zinc-blende GaAs (space group F-43m), N on As's site next to a vacancy of As, charge +3, Cs symmetry; RPBE at r2SCAN's lattice; shortest defect bond length d_N-Ga from a single-k-point calculation in the 64-site supercell: 1.976 Å